Computed values

According to rVV10, C20H20F6O4PS12 (P-1, No. 2) has a density of electronic states g(E) within roughly 0.4 eV on either side of the Fermi level of 0.068 states/eV per atom.
According to TM, Ni2AgSn intermetallic (Ama2, No. 40) (at 6 GPa) has a theoretical band-gap energy of 0.00 eV.
At the TASK level, C6H4BBrO2 (C2/c, No. 15) (-1.5% biaxial strain in the (001) plane) shows an electron effective mass of 2.33 m0.
At the PBEsol level, UBi2 intermetallic (P4/nmm, No. 129) (remark: not the ground state) shows a single-crystal elastic constant C13 of 37.54 GPa, a single-crystal elastic constant C33 of 119.9 GPa, a single-crystal elastic constant C44 of 23.40 GPa, a largest on-site spin moment of 1.970 Bohr magnetons and a Poisson's ratio (Voigt–Reuss–Hill average) of 0.338. In the lab, it shows an ordered moment of 2.1 μB (for U, 80 K).